HSE06 run on TiNi3Si4 [Pm, no. 6], neutral Ni on the Ti site (Ni_Ti), 32 atoms per supercell, pure elements as reference (remark: doubtful: it includes the strain energy of another functional's geometry) finished: formation energy = -0.23 eV
PET-OMat-S (machine-learned potential) run on PtPd5 [C2/m, no. 12], neutral interstitial H atom (H_i), Pt-rich limit, 36-atom supercell finished: formation energy = 0.01 eV
r²SCAN run on Y3Pt12Ga [P4/mmm, no. 123], neutral Pt vacancy (V_Pt) (site 5 of 5), 32 atoms per supercell, pure elements as reference finished: formation energy = 1.13 eV
SOGGA run on La6In2Al [P31m, no. 157], neutral Al on the In site (Al_In), 27 atoms per supercell, pure elements as reference finished: formation energy = 0.46 eV